Calculated properties

Compound  Case  Method  Remark  Result
the aqueous cleavage of the Si-O bond of Si(OSiH3)(OH)2-OSiH3 (a cluster model of SiO2) by acid hydrolysis with H3O⁺  4 further explicit waters, etchant at 1 mol/L, associative path  r2SCAN-D4/SMD//B3LYP-D4  this method missed its lab check; probably too high, as the hydronium must stay beside the bond  Gibbs energy of the reactant complex relative to the separated reactants (25 °C) 17.6 kJ/mol; Gibbs energy of the first intermediate relative to the separated reactants (adduct, 25 °C) 68.2 kJ/mol; Gibbs energy of the second intermediate relative to the separated reactants (adduct, 25 °C) 79.0 kJ/mol; Gibbs energy of the third intermediate relative to the separated reactants (adduct, 25 °C) 80.8 kJ/mol; Gibbs energy of the product complex relative to the separated reactants (25 °C) 38.8 kJ/mol
H3O⁺-assisted hydrolysis of ZrF3–OZr(OH)3 (a cluster mimicking ZrO2) at the Zr–O bond in water  hydrolysis in 1 M etchant with 3 extra explicit solvent waters  ωB97M-V/C-PCM//B3LYP-D4  this method missed its lab check; includes the metal's uptake of water; the metal may hold too few waters; forms with a further bridge, which can be much lower, were left out  Gibbs energy of the reactant complex relative to the separated reactants (25 °C) -166.4 kJ/mol
the aqueous oxidation of the Si-Ge bond of Si(GeH3)(OH)2-GeH3 (a cluster model of SiGe) by H2O2  2 further explicit waters, etchant at 1 mol/L, multistep oxidation  ωB97M-V/SMD//B3LYP-D4  this method missed its lab check  Gibbs energy of the reactant complex relative to the separated reactants (25 °C) 17.3 kJ/mol; Gibbs energy of the first transition state relative to the separated reactants (Si-O forms and 2 H transfers, 25 °C) 101.0 kJ/mol; Gibbs energy of the intermediate relative to the separated reactants (adduct, 25 °C) 71.4 kJ/mol; Gibbs energy of the second transition state relative to the separated reactants (Ge-O forms, Si-Ge breaks, O-O breaks and H transfer, 25 °C) 86.8 kJ/mol; Gibbs energy of the product complex relative to the separated reactants (25 °C) -458.8 kJ/mol
aqueous cleavage of the Si-O bond of Si(OH)3-OAs(OH)2 (a cluster model of arsenic-doped oxide) by two HF  associative reaction path, 1 M etchant as a preformed complex, 3 added explicit waters  ωB97M-V/SMD//B3LYP-D4  this method missed its lab check  Gibbs energy of the reactant complex relative to the separated reactants (25 °C) 18.7 kJ/mol; Gibbs energy of the first transition state relative to the separated reactants (Si-F forms, 25 °C) 54.6 kJ/mol; Gibbs energy of the first intermediate relative to the separated reactants (adduct, 25 °C) 27.1 kJ/mol; Gibbs energy of the second transition state relative to the separated reactants (2 H transfers, 25 °C) 43.1 kJ/mol; Gibbs energy of the second intermediate relative to the separated reactants (adduct, 25 °C) 33.0 kJ/mol; Gibbs energy of the third transition state relative to the separated reactants (Si-O breaks, 25 °C) 36.9 kJ/mol
aqueous cleavage of the Ga-O bond of Ga(OH)2(H2O)-OIn(OH)2(H2O) (a cluster model of an oxide of In, Ga, Zn or Sn, such as IGZO or ITO) by oxalic acid  microsolvated by 3 extra waters, 1 mol/L etchant, metal binds the entering ligand first  LC-ωPBE-D3(BJ)/SMD//B3LYP-D4  this method missed its lab check; includes the metal's uptake of water; the metal may hold too few waters; forms with a further bridge, which can be much lower, were left out  Gibbs energy of the reactant complex relative to the separated reactants (25 °C) -40.6 kJ/mol; Gibbs energy of the first transition state relative to the separated reactants (Ga-O forms, 25 °C) -32.5 kJ/mol; Gibbs energy of the intermediate relative to the separated reactants (with the bond whole and a new group other than water on the metal, 25 °C) -62.2 kJ/mol; Gibbs energy of the second transition state relative to the separated reactants (Ga-O breaks, 25 °C) -11.0 kJ/mol; Gibbs energy of the product complex relative to the separated reactants (25 °C) -40.2 kJ/mol
reaction of H3PO4 with Ga(OH)2(H2O)–OGa(OH)2(H2O) (model compound for Ga2O3) that cleaves the Ga–O linkage in aqueous solution  microsolvated by 3 extra waters, 1 mol/L etchant, metal binds the entering ligand first  ωB97M-V/C-PCM//B3LYP-D4  this method missed its lab check; includes the metal's uptake of water; the metal may hold too few waters; forms with a further bridge, which can be much lower, were left out  Gibbs energy of the reactant complex relative to the separated reactants (25 °C) -45.5 kJ/mol; Gibbs energy of the first transition state relative to the separated reactants (Ga-O forms, 25 °C) -30.1 kJ/mol; Gibbs energy of the intermediate relative to the separated reactants (with the bond whole and a new group other than water on the metal, 25 °C) -63.2 kJ/mol; Gibbs energy of the second transition state relative to the separated reactants (Ga-O breaks, 25 °C) -28.0 kJ/mol; Gibbs energy of the product complex relative to the separated reactants (25 °C) -57.7 kJ/mol
HF2⁻-mediated Si–N bond breaking in the SiF3-NHSiF3 cluster model of silicon nitride in water  explicit solvation by 3 further H2O, 1 mol dm⁻³ etchant, by an associative mechanism  LC-ωPBE-D3(BJ)/SMD//B3LYP-D4  this method missed its lab check  Gibbs energy of the reactant complex relative to the separated reactants (25 °C) 25.2 kJ/mol; Gibbs energy of the first transition state relative to the separated reactants (Si-O forms, 25 °C) 28.8 kJ/mol; Gibbs energy of the first intermediate relative to the separated reactants (adduct, 25 °C) -23.0 kJ/mol; Gibbs energy of the second intermediate relative to the separated reactants (adduct, 25 °C) -24.1 kJ/mol; Gibbs energy of the third transition state relative to the separated reactants (Si-F forms and 2 H transfers, 25 °C) 13.6 kJ/mol; Gibbs energy of the third intermediate relative to the separated reactants (adduct, 25 °C) -23.6 kJ/mol
aqueous cleavage of the Si-Si bond of SiH(OSiH3)2-SiH3 (a cluster model of silicon's native oxide) by HF with H3O⁺  associative reaction path, 1 M etchant as a preformed complex, 3 added explicit waters  ωB97M-V/SMD//B3LYP-D4  this method missed its lab check  Gibbs energy of the reactant complex relative to the separated reactants (25 °C) 37.7 kJ/mol; Gibbs energy of the first transition state relative to the separated reactants (Si-F forms and 2 H transfers, 25 °C) 65.6 kJ/mol; Gibbs energy of the intermediate relative to the separated reactants (adduct, 25 °C) 61.1 kJ/mol; Gibbs energy of the second transition state relative to the separated reactants (Si-Si breaks and H transfer, 25 °C) 116.1 kJ/mol; Gibbs energy of the product complex relative to the separated reactants (25 °C) -111.5 kJ/mol
H3PO4-facilitated splitting of the Si–N linkage of Si(OH)2F-NHSiH3 (a molecular model of silicon nitride) by water in aqueous media  explicit solvation by 3 further H2O, 1 mol dm⁻³ etchant, by an associative mechanism  r2SCAN-D4/SMD//B3LYP-D4  this method missed its lab check  Gibbs energy of the reactant complex relative to the separated reactants (25 °C) 6.2 kJ/mol
the aqueous cleavage of the Al-P bond of AlCl2(H2O)-PH2 (a cluster model of AlP) by HF  3 further explicit waters, etchant at 1 mol/L, a path on which the metal first binds the new group  r2SCAN-D4/SMD//B3LYP-D4  this method missed its lab check; includes the metal's uptake of water; the metal may hold too few waters  Gibbs energy of the reactant complex relative to the separated reactants (25 °C) -2.8 kJ/mol; Gibbs energy of the first transition state relative to the separated reactants (3 H transfers, 25 °C) -1.9 kJ/mol; Gibbs energy of the first intermediate relative to the separated reactants (with the bond whole and no new group other than water on the metal, 25 °C) -77.0 kJ/mol; Gibbs energy of the second transition state relative to the separated reactants (Al-F forms and H transfer, 25 °C) -19.9 kJ/mol; Gibbs energy of the second intermediate relative to the separated reactants (with the bond whole and a new group other than water on the metal, 25 °C) -98.3 kJ/mol; Gibbs energy of the product complex relative to the separated reactants (25 °C) -121.1 kJ/mol
NH3-mediated hydrolytic cleavage of the silicon–hydrogen bond of Si(SiH3)2(OH)-H (a molecular model of silicon) in water  explicit solvation by 3 further H2O, 1 mol dm⁻³ etchant, by an associative mechanism  ωB97M-V/SMD//B3LYP-D4  this method missed its lab check  Gibbs energy of the reactant complex relative to the separated reactants (25 °C) 19.6 kJ/mol; Gibbs energy of the first transition state relative to the separated reactants (Si-O forms and H transfer, 25 °C) 46.9 kJ/mol; Gibbs energy of the first intermediate relative to the separated reactants (adduct, 25 °C) 42.8 kJ/mol; Gibbs energy of the second intermediate relative to the separated reactants (with the bond broken and a new group on the center, 25 °C) 64.0 kJ/mol; Gibbs energy of the product complex relative to the separated reactants (25 °C) -49.2 kJ/mol
HF-induced Ta–N bond rupture in the oxidized tantalum nitride surface model TaO(OH)2-NHTaO(OH)2 under aqueous conditions  microsolvated by 3 extra waters, 1 mol/L etchant, metal binds the entering ligand first  r2SCAN-D4/SMD//B3LYP-D4  this method missed its lab check; includes the metal's uptake of water; the metal may hold too few waters; forms with a further bridge, which can be much lower, were left out  Gibbs energy of the reactant complex relative to the separated reactants (25 °C) -103.9 kJ/mol; Gibbs energy of the first transition state relative to the separated reactants (Ta-F forms and H transfer, 25 °C) -92.0 kJ/mol; Gibbs energy of the intermediate relative to the separated reactants (with the bond whole and a new group other than water on the metal, 25 °C) -152.8 kJ/mol; Gibbs energy of the second transition state relative to the separated reactants (Ta-N breaks and H transfer, 25 °C) -105.6 kJ/mol
scission by HF(aq) with HCl(aq) of the Si–N bond in the Si(NH2)F2-NHSiH3 cluster model of SiN_x  associative reaction path, 1 M etchant as a preformed complex, 3 added explicit waters  PBE0-D3(BJ)/SMD//B3LYP-D4  this method missed its lab check  Gibbs energy of the reactant complex relative to the separated reactants (25 °C) 5.0 kJ/mol; Gibbs energy of the first transition state relative to the separated reactants (Si-F forms, 25 °C) 12.7 kJ/mol; Gibbs energy of the first intermediate relative to the separated reactants (adduct, 25 °C) -40.1 kJ/mol; Gibbs energy of the second transition state relative to the separated reactants (2 H transfers, 25 °C) -35.7 kJ/mol; Gibbs energy of the second intermediate relative to the separated reactants (adduct, 25 °C) -42.0 kJ/mol; Gibbs energy of the third intermediate relative to the separated reactants (adduct, 25 °C) -99.8 kJ/mol
aqueous wet-etch step in which water, with help from NH3, breaks the Si-O bond of the low-k OSG model Si(CH3)(OH)2-OSi(OH)3  explicit solvation by 3 further H2O, 1 mol dm⁻³ etchant, by an associative mechanism  PBE0-D3(BJ)/SMD//B3LYP-D4  this method missed its lab check  Gibbs energy of the reactant complex relative to the separated reactants (25 °C) -0.6 kJ/mol; Gibbs energy of the first transition state relative to the separated reactants (Si-O forms, 25 °C) 62.4 kJ/mol; Gibbs energy of the intermediate relative to the separated reactants (adduct, 25 °C) 56.7 kJ/mol; Gibbs energy of the second transition state relative to the separated reactants (Si-O breaks, 25 °C) 69.9 kJ/mol; Gibbs energy of the product complex relative to the separated reactants (25 °C) 15.6 kJ/mol
H3O⁺-assisted hydrolysis of Sn(OH)2F–OSn(OH)3 (a cluster mimicking SnO2) at the Sn–O bond in water  hydrolysis in 1 M etchant with 3 extra explicit solvent waters  ωB97M-V/SMD//B3LYP-D4  this method missed its lab check; includes the metal's uptake of water; the metal may hold too few waters; forms with a further bridge, which can be much lower, were left out  Gibbs energy of the reactant complex relative to the separated reactants (25 °C) -110.9 kJ/mol; Gibbs energy of the transition state relative to the separated reactants (Sn-O breaks, 25 °C) -60.4 kJ/mol
aqueous cleavage of the Si-O bond of Si(OH)2-O in the ring Si(OH)2O(Si(OH)2O)2 (a cluster model of strained SiO2) by water (helped by H3PO4)  explicit solvation by 3 further H2O, 1 mol dm⁻³ etchant, by an associative mechanism  LC-ωPBE-D3(BJ)/SMD//B3LYP-D4  this method missed its lab check  Gibbs energy of the reactant complex relative to the separated reactants (25 °C) 4.2 kJ/mol; Gibbs energy of the product complex relative to the separated reactants (25 °C) 22.7 kJ/mol
HF2⁻-induced splitting of the Sn–O bond in a water-solvated tin silicate cluster (SnF3-OSi(OH)3)  microsolvated by 3 extra waters, 1 mol/L etchant, metal binds the entering ligand first  r2SCAN-D4/SMD//B3LYP-D4  this method missed its lab check; includes the metal's uptake of water; the metal may hold too few waters; forms with a further bridge, which can be much lower, were left out  Gibbs energy of the reactant complex relative to the separated reactants (25 °C) -150.2 kJ/mol; Gibbs energy of the first transition state relative to the separated reactants (Sn-F forms, 25 °C) -95.5 kJ/mol; Gibbs energy of the first intermediate relative to the separated reactants (with the bond whole and a new group other than water on the metal, 25 °C) -164.3 kJ/mol; Gibbs energy of the second transition state relative to the separated reactants (Sn-F forms and H transfer, 25 °C) -110.8 kJ/mol; Gibbs energy of the second intermediate relative to the separated reactants (with the bond whole and a new group other than water on the metal, 25 °C) -176.5 kJ/mol; Gibbs energy of the third transition state relative to the separated reactants (2 H transfers, 25 °C) -178.6 kJ/mol
the aqueous cleavage of the Si-N bond of Si(NH2)(OH)2-NH2 (a cluster model of silicon nitride) by OH⁻ with N(CH3)4⁺  3 further explicit waters, etchant at 1 mol/L, its parts already together, associative path  PBE0-D3(BJ)/SMD//B3LYP-D4  this method missed its lab check  Gibbs energy of the reactant complex relative to the separated reactants (25 °C) -10.8 kJ/mol; Gibbs energy of the first transition state relative to the separated reactants (Si-O forms and H transfer, 25 °C) 51.0 kJ/mol; Gibbs energy of the first intermediate relative to the separated reactants (adduct, 25 °C) 20.2 kJ/mol; Gibbs energy of the second transition state relative to the separated reactants (H transfer, 25 °C) 33.4 kJ/mol; Gibbs energy of the second intermediate relative to the separated reactants (adduct, 25 °C) 5.4 kJ/mol; Gibbs energy of the third intermediate relative to the separated reactants (adduct, 25 °C) 5.4 kJ/mol
the aqueous cleavage of the Si-O bond of Si(OH)3-OAs(OH)2 (a cluster model of arsenic-doped oxide) by HO2⁻ (keeping its O-O bond)  3 further explicit waters, etchant at 1 mol/L, associative path  r2SCAN-D4/SMD//B3LYP-D4  this method missed its lab check  Gibbs energy of the reactant complex relative to the separated reactants (25 °C) -23.6 kJ/mol; Gibbs energy of the first transition state relative to the separated reactants (Si-O forms, 25 °C) 18.6 kJ/mol; Gibbs energy of the intermediate relative to the separated reactants (adduct, 25 °C) 3.6 kJ/mol; Gibbs energy of the second transition state relative to the separated reactants (Si-O breaks, 25 °C) 22.1 kJ/mol; Gibbs energy of the product complex relative to the separated reactants (25 °C) -17.2 kJ/mol
Ti–N bond-breaking step in wet etching of surface-oxidized titanium nitride by aqueous H2O2 (TiF3-NH2 cluster, no O–O scission)  microsolvated by 3 extra waters, 1 mol/L etchant, metal binds the entering ligand first  ωB97M-V/SMD//B3LYP-D4  this method missed its lab check; includes the metal's uptake of water; the metal may hold too few waters  Gibbs energy of the reactant complex relative to the separated reactants (25 °C) -101.9 kJ/mol; Gibbs energy of the first intermediate relative to the separated reactants (with the bond whole and a new group other than water on the metal, 25 °C) -90.4 kJ/mol; Gibbs energy of the second transition state relative to the separated reactants (3 H transfers, 25 °C) -67.6 kJ/mol; Gibbs energy of the second intermediate relative to the separated reactants (with the bond whole and a new group other than water on the metal, 25 °C) -114.0 kJ/mol; Gibbs energy of the third transition state relative to the separated reactants (Ti-N breaks and H transfer, 25 °C) -69.7 kJ/mol; Gibbs energy of the product complex relative to the separated reactants (25 °C) -139.0 kJ/mol
acid hydrolysis of the Si–Br bond in Si(SiH3)3–Br (a cluster model of halogen-etched silicon) by H3O⁺ in aqueous solution  cluster-continuum, 1 added explicit waters, etchant at 1 M, addition–elimination via an adduct  DLPNO-CCSD(T)/CBS//B3LYP-D4 plus ωB97M-V/SMD solvation  this method missed its lab check; with so few waters the separated reactants lie too high, so the etchant seems too reactive  Gibbs energy of the reactant complex relative to the separated reactants (25 °C) 41.7 kJ/mol; Gibbs energy of the intermediate relative to the separated reactants (adduct, 25 °C) 85.7 kJ/mol; Gibbs energy of the product complex relative to the separated reactants (25 °C) 85.9 kJ/mol
the aqueous cleavage of the Si-C bond of Si(OH)3-CH3 (a cluster model of a low-k organosilicate) by OH⁻  2 further explicit waters, etchant at 1 mol/L, associative path  LC-ωPBE-D3(BJ)/SMD//B3LYP-D4  this method missed its lab check  Gibbs energy of the reactant complex relative to the separated reactants (25 °C) -3.6 kJ/mol; Gibbs energy of the first transition state relative to the separated reactants (Si-O forms, 25 °C) 45.1 kJ/mol; Gibbs energy of the intermediate relative to the separated reactants (adduct, 25 °C) 32.3 kJ/mol; Gibbs energy of the second transition state relative to the separated reactants (Si-C breaks and H transfer, 25 °C) 130.2 kJ/mol; Gibbs energy of the product complex relative to the separated reactants (25 °C) -91.5 kJ/mol
Si-O acid hydrolysis of Si(OH)3-OH by H3O⁺(aq)  explicit solvation by 2 further H2O, 1 mol dm⁻³ etchant, by an associative mechanism  LC-ωPBE-D3(BJ)/SMD//B3LYP-D4  this method missed its lab check; probably too high, as the hydronium must stay beside the bond  Gibbs energy of the reactant complex relative to the separated reactants (25 °C) 31.4 kJ/mol; Gibbs energy of the first transition state relative to the separated reactants (Si-O forms, 25 °C) 56.9 kJ/mol; Gibbs energy of the intermediate relative to the separated reactants (adduct, 25 °C) 52.7 kJ/mol; Gibbs energy of the second transition state relative to the separated reactants (Si-O breaks and H transfer, 25 °C) 59.3 kJ/mol; Gibbs energy of the product complex relative to the separated reactants (25 °C) 31.3 kJ/mol
H3O⁺-assisted hydrolysis of Si(OH)2F–OSi(OH)3 (a cluster mimicking SiO2) at the Si–O bond in water  explicit solvation by 2 further H2O, 1 mol dm⁻³ etchant, by an associative mechanism  LC-ωPBE-D3(BJ)/SMD//B3LYP-D4  this method missed its lab check; probably too high, as the hydronium must stay beside the bond  Gibbs energy of the reactant complex relative to the separated reactants (25 °C) 25.2 kJ/mol; Gibbs energy of the first transition state relative to the separated reactants (Si-O forms, 25 °C) 61.2 kJ/mol; Gibbs energy of the first intermediate relative to the separated reactants (adduct, 25 °C) 54.6 kJ/mol; Gibbs energy of the second transition state relative to the separated reactants (H transfer, 25 °C) 83.1 kJ/mol; Gibbs energy of the second intermediate relative to the separated reactants (adduct, 25 °C) 79.8 kJ/mol; Gibbs energy of the product complex relative to the separated reactants (25 °C) 50.6 kJ/mol